{"compound": "α-Ga₂O₃:Si (R-3c) with Si_Ga on 3.12% of Ga sites, 1.3×10²¹ cm⁻³", "system": "neutral dopants in a periodic supercell, undoped r2SCAN lattice parameters, without SOC", "method": "LAK on r²SCAN geometries", "remark": "not checked against measurements", "Fermi energy above the conduction band edge for jellium doping of the pure host to the same electron density [eV]": 1.261}